Simulation summary

| Crystal | Case | Method | Remark | ¹⁷O quadrupole coupling constant (C_Q) [MHz] |
|---|---|---|---|---|
| amorphous InGaZnO4 | O atom (bonded to 2 In and 1 Ga; 3.05 Å from the defect) at interstitial H (charge +1; as a hydroxyl; nearest metals Zn at 2.3 Å, Ga at 2.4 Å, Zn at 2.8 Å, In at 3.0 Å and Ga at 3.1 Å) | LAK on r²SCAN geometries | such values missed their lab check; a learned potential made the glass; the structure isn't a minimum in HSE06; includes a lasting rearrangement of the glass | 4.79 |